Calculated properties

HSE06 (partly with r2SCAN force constants) + T-matrix and Boltzmann transport run on 4H-silicon carbide, sodium dopant on a silicon site (Na_Si), 4H structure, k site of the Si sublattice, charge state 0, 2S = 3, directional average (remark: the same calculation in r2SCAN missed its lab check; leaves out scattering by the defect's spin or reorientation; the change in the bonds probably reaches beyond the atoms calculated; from a small supercell, whose images affect the defect strongly) finished: critical defect concentration for a 10% drop in κ_L at 300 K = 2.3e+18 cm^-3, critical defect concentration for a 50% drop in κ_L at 300 K = 4.9e+19 cm^-3